Computed values

When BaLaRh4 in F-43m is calculated with r²SCAN (remark: metallic, and in good metals electrons carry most of the heat), the Wiedemann–Franz estimate of κ_e at room temperature is 20 W m⁻¹ K⁻¹, the Pugh ratio (K/G) is 3.35, the v_l is 4.22 km/s, the S-wave velocity V_S is 1.95 km/s, the mean sound velocity v_m is 2.20 km/s, the Debye characteristic temperature is 244 K and the κ_L,min is 0.63 W m⁻¹ K⁻¹.
We ran r²SCAN+U on CsCu3Zn2V2O10Cl in C2 and found that its Weiss temperature θ_W is -62 K.
When CdSb in Pbca is calculated with r²SCAN+rVV10, the pressure coefficient of the band gap dE_g/dP is 6.1 meV/GPa, the computed dE_g/d ln V is -0.30 eV, the computed a_V (lowest direct gap) is -1.73 eV and the bulk modulus −V(∂P/∂V) is 49.4 GPa.
We ran r²SCAN+rVV10 on Cs2Cu2TiSe4 in P42/mcm and found that its Se-site V_zz is 10.2 ×10²¹ V/m² and its η_Q(Se) is 0.59.
We ran r²SCAN+rVV10 on C8H6ClF3N2O4 in P-1 and found that its density of states effective mass for electrons is 7.7 m_0, its conduction-band effective DOS at room temperature is 5.3e+20 cm⁻³, its energy separation to the next conduction band is 0.03 eV, its effective hole mass is 8.7 m_0, its hole DOS mass m_dh is 8.6 m_0 and its valence-band effective DOS at room temperature is 6.3e+20 cm⁻³.
We ran r²SCAN+rVV10 shifted to the HSE06 gap on Rb2TiI4Br2 in C2/m and found that its refractive index in the long-wavelength limit is 2.29, its optical permittivity ε_opt is 5.23, its index of refraction at 589 nm is 3.39, its static electronic birefringence is 0.105, its birefringence value (Δn) at λ = 589 nm is 1.189 and its direct absorption onset at α = 1 μm⁻¹ is 1.97 eV.
We ran r²SCAN on SrNiGa6 in P4/mmm and found that its spectral width of the indefinite-permittivity range is 0.00 eV and its avg. Im ε_inter for λ from 800 to 2500 nm is 35.
We ran r²SCAN on Ir2Cu3 in R-3m and found that its ratio of absorption cross-section to particle volume for a small sphere suspended in water at wavelengths of 400 to 700 nm is 12 μm²/μm³ and its ratio of absorption cross-section to particle volume for a small sphere suspended in water at wavelengths of 700 to 1350 nm is 2.6 μm²/μm³.
We ran r²SCAN+rVV10 on ZrTeS in Pm and found that its avg. Im ε_inter for λ from 800 to 2500 nm is 8.6.
We ran r²SCAN on Nb2V3Ge in R-3m and found that its abs(C_Q) for V is 2.09 MHz, its highest-frequency V NQR line is 0.417 MHz, its Ge-site V_zz is -8.11 ×10²¹ V/m², its η_Q(Ge) is 0.00, its abs(C_Q) for Ge is 38.4 MHz and its highest-frequency Ge NQR line is 6.40 MHz.
We ran r²SCAN+U+rVV10 on C8H16Mn3N6O16 in P-1 and found that its formation energy per atom is -0.97 eV atom⁻¹.
We ran r²SCAN on Ba2ScO3F in I4mm and found that its pressure coefficient of the band gap dE_g/dP is -9.8 meV/GPa, its computed dE_g/d ln V is 0.93 eV, its computed a_V (lowest direct gap) is 1.54 eV and its bulk modulus −V(∂P/∂V) is 94.4 GPa.
When Mg8PdCu2 in Immm is calculated with r²SCAN, the average Bader volume per Mg atom is 7.8 Å³, the average Bader volume per Pd atom is 52.6 Å³ and the average Bader volume per Cu atom is 43.5 Å³.
We ran r²SCAN+rVV10 on BaSrMnTe3 in Cmcm and found that its maximum spin moment within an atomic sphere is 4.31 μB.
We ran r²SCAN+rVV10 on CsNd2CuS4 in Cmcm and found that its distance between the nearest copper and sulfur atoms is 2.34 Å, its distance between the nearest neodymium and sulfur atoms is 2.77 Å and its distance between the nearest cesium and sulfur atoms is 3.37 Å.
We ran r²SCAN+U on NaCeP2O7 in Pnma and found that its per-atom electron population of the occupied O(2p) states is 5.0 and its occupied O 2p band center relative to the valence band maximum is -5.01 eV.